Computed values

Calculations on a neutral Ge vacancy (site 5 of 7) in Sn3Ge7Si2 in Cm (36-atom cell) with PBEsol yield an electronic density of states near the Fermi level (within about 0.4 eV) of 0.215 states/eV per atom.
With r2SCAN, we obtain for a neutral missing boron atom (site 4 of 6) in Na<sub>3</sub>B<sub>20</sub> in Cmmm, #65 (46-site supercell, μ_B at the B-rich limit) a formation energy E<sub>f</sub> of 3.5 eV.
Calculations on Pd<sub>2</sub>As<sub>3</sub>N in P2<sub>1</sub>, #4 with r2SCAN yield an electronic density of states near the Fermi level (within about 0.4 eV) of 0.279 states/eV per atom and an excess enthalpy over a mechanical mixture of Pa-3 PdN<sub>2</sub> and Pa-3 PdAs<sub>2</sub> of 215.6 meV atom⁻¹.
Calculations on a neutral missing magnesium atom in K<sub>2</sub>Mg<sub>2</sub>Si<sub>2</sub>O<sub>7</sub> in P-31m, #162 (cell size N<sub>atoms</sub> = 39) with mTASK yield a total magnetic moment per cell of 2 μ_B and a maximum local spin moment of 0.245 μ_B.
Calculations on Pt substituting for Rh (site 2 of 2) in NbRh in Pmma (1 in 12) with r2SCAN yield an a-axis length of 13.70 Å, a unit cell dimension b of 2.835 Å, a lattice parameter c of 4.845 Å and a relative change in volume per atom of 0.247 %.
Calculations on the (100) face of Cu<sub>2</sub>GeSe<sub>3</sub> (copper germanium selenide) in Cmc2<sub>1</sub>, #36 (17.5 Å thick film) with HSE06 yield a CBM depth below vacuum of 4.1 eV.
Calculations on BaAgAlGe<sub>2</sub> in I-4m2, #119 with PBEsol (remark: doubtful: it relaxed to a cell whose proportions differ from the given one's by over 8%) yield an electronic density of states near the Fermi level (within about 0.4 eV) of 0.372 states/eV per atom.
Calculations on Ba<sub>5</sub>Ca in P4/mmm, #123 with r2SCAN+SOC (remark: doubtful: it includes the strain energy of another functional's geometry) yield an enthalpy of formation of 0.0 eV per atom.
With HSE06, we obtain for a neutral cesium interstitial in Cs<sub>2</sub>AuMnBr<sub>6</sub> in I4/mmm, #139 (cell size N<sub>atoms</sub> = 30) a theoretical largest energy gap near the Fermi level of 1.686 eV, a theoretical energy separation between the highest filled and lowest empty states of 0.000 eV, a total magnetic moment per cell of 13 μ_B and a maximum local spin moment of 4.367 μ_B.
With PBEsol, we obtain for an arsenic-on-phosphorus substitution (site 2 of 2) in Sc<sub>8</sub>P<sub>3</sub>S<sub>4</sub> in C2/m, #12 (on 1 of 6 sublattice sites) an electronic density of states near the Fermi level (within about 0.4 eV) of 0.402 states/eV per atom.
With HSE06, we obtain for H substituting for O in cubic CaSiO3 perovskite in Pm-3m (1 in 24) a theoretical largest energy gap near the Fermi level of 4.030 eV, a theoretical energy separation between the highest filled and lowest empty states of 1.175 eV, a total magnetic moment per cell of 1 μ_B and a maximum local spin moment of 0.119 μ_B.
With optB88-vdW, we obtain for W substituting for Ti in TiPd2Au4 in C2/m (1 in 4) (remark: doubtful: it includes the strain energy of another functional's geometry) an energy of substitution of 2.7 eV.
With r2SCAN+D4+SOC, we obtain for the (100) face of RbCsSb2S4 in C2 (7.9 Å film) (remark: doubtful: it includes the strain energy of another functional's geometry) a surface formation energy of 0.2 J/m².
With PBEsol, we obtain for SrMg<sub>3</sub>ZnO<sub>5</sub> in Cm, #8 an average volume per atom of 11 Å³/atom.
Calculations on Mg<sub>2</sub>MnI<sub>4</sub>Br<sub>2</sub> in C2/m, #12 with rVV10 yield a modulus of rigidity (Hill average) of 9.99 GPa, a VRH Young's modulus of 25.74 GPa, a maximum phonon frequency at Γ (simulation cell) of 239.4 1/cm, a maximum local spin moment of 4.495 μ_B, an excess enthalpy over a mechanical mixture of P-31m Mg<sub>2</sub>MnI<sub>6</sub> and P-31m Mg<sub>2</sub>MnBr<sub>6</sub> of 7.968 meV atom⁻¹ and a ν<sub>H</sub> of 0.288.
With PET-OMat-S (machine-learned potential), we obtain for the (100) surface of Mg2C3 in Pnnm (7.9 Å film) a surface formation energy of 1.3 J/m².
Calculations on the (100) surface of SrCo2Ga2 in P4/nmm (4.2 Å film) with r2SCAN yield an electronic density of states near the Fermi level (within about 0.2 eV) of 0.549 states/eV per atom, a spin polarization P close to the Fermi level of -5.73 % and a maximum local spin moment of 1.763 μ_B.
With HISS, we obtain for Rh<sub>8</sub>PbGe<sub>5</sub>Si<sub>2</sub> in P1, #1 (dopant pair: middle) (remark: doubtful: it includes the strain energy of another functional's geometry) a defect pairing energy (negative when pairing is favourable) of 0.114 eV.
Calculations on Li<sub>2</sub>CaI<sub>4</sub> in C2/m, #12 with SevenNet-0 (machine-learned potential) yield an enthalpy of formation of -1.5 eV per atom.
With TASK, we obtain for orthorhombic Sr2AcYO4I2 in Amm2, orthorhombic (remark: doubtful) a CBM effective mass of 0.98 m₀.
Calculations on BaRh<sub>2</sub>Ge<sub>2</sub> in I4/mmm, #139 with HSE06 yield an electronic density of states near the Fermi level (within about 0.2 eV) of 0.194 states/eV per atom.
Calculations on the (001) surface of CrPd4 in I4/m (3.9 Å film) with r2SCAN (remark: not the ground state) yield a vacuum work function of 4.8 eV.
With HSE06, we obtain for a copper-on-palladium substitution (next to 2 Au and 10 Pd) in Pd<sub>7</sub>Au in Fm-3m, #225 (on 1 of 28 sublattice sites) an electronic density of states near the Fermi level (within about 0.4 eV) of 1.047 states/eV per atom.
Calculations on a neutral missing hafnium atom in HfWSi in Pnma, #62 (cell size N<sub>atoms</sub> = 24) with r2SCAN+SOC yield an electronic density of states near the Fermi level (within about 0.4 eV) of 0.298 states/eV per atom.